DFT results

r2SCAN+rVV10 run on La3Au3Sb4 (I-43d) finished: volume = 26.2 Å³ per atom
isotropic Eliashberg theory in PBEsol run on ZnTi2N MAX phase finished: superconducting temperature by isotropic Eliashberg theory = 0.4 K
GGA-PBEsol run on PdMg4Ca (No. 63) finished: density = 3.02 g/cm³, states at Fermi level = 0.41 per eV per atom
r²SCAN run on CdS2C2N2 (No. 12) finished: density = 2.73 g/cm³, energy above competing phases = 291 meV/atom, cohesive energy = 4.49 eV/atom